Simulation summary

When SiZr8 (I4/mmm, #139) is calculated with mBEEF (remark: doubtful: it includes the strain energy of another functional's geometry), the E_form is -0.14 eV atom⁻¹. When Nb2W5 (R-3m, #166) is calculated with HSE06 (remark: doubtful: it includes the strain energy of another functional's geometry), the E_form is -0.06 eV atom⁻¹. We ran r²SCAN on AuInBi (P63mc) and found that its E_form is -0.08 eV atom⁻¹. When C2GaGeHf4 (P-6m2, #187) is calculated with r²SCAN, the E_form is -0.90 eV atom⁻¹. We ran r2SCAN+SOC on Cu4P2Y (P4_2/mnm, #136) (remark: doubtful: it includes the strain energy of another functional's geometry) and found that its E_form is -0.61 eV atom⁻¹. We ran optPBE-vdW on Br4Pb6SeTe3 (P1, #1) (remark: doubtful: it includes the strain energy of another functional's geometry) and found that its E_form is -0.75 eV atom⁻¹. We ran SevenNet-l3i5 (machine-learned potential) on Hf2TiSnTe6S2 (P2/m) (remark: doubtful: it includes the strain energy of another functional's geometry) and found that its E_form is -0.75 eV atom⁻¹. When Cl3Cs2F2Zn (Amm2, #38) is calculated with TM (remark: doubtful: it includes the strain energy of another functional's geometry), the E_form is -1.85 eV atom⁻¹.